First-principles data

Ni5Cu7 [P-3m1]
functional: r²SCAN
bulk modulus K: 184 GPa

Si2Te [I-42m]
functional: HSE
theoretical minimum vertical gap between the valence and conduction bands: 0.39 eV

Li$_{3}$Ba$_{2}$TaN$_{4}$ [No. 15]
functional: DD-r2SCANH with spin-orbit coupling
DD-r2SCANH minimum direct gap minus fundamental gap: 0.12 eV

TlSr$_{8}$Cu$_{15}$O$_{16}$ [No. 12]
functional: HSE
total magnetic moment per atom: 0.0 μB per atom

TlPrTe$_{4}$ [No. 125]
functional: r²SCAN
remark: 4f moments left out
total magnetic moment per atom: 0.0 μB per atom

Os5Pt [C2/m]
functional: r²SCAN
theoretical density: 22.32 g/cm^3
signed distance to the hull of all other phases (positive above): 155 meV per atom
E$_{coh}$ per atom: 7.56 eV per atom
Fermi-level density of states: 0.77 per eV per atom

thallous arsenate [No. 173]
functional: r²SCAN
mean atomic volume: 22 Å³/atom

MgCd$_{2}$Te$_{2}$S(110) slab [No. 36]
functional: r2SCAN+rVV10
specific surface energy: 0.4 J m-2